DFT results

Calculations on Bi2TeO6 in Cmce with DFT-PBEsol yield a calculated minimum direct band gap of 1.339 eV.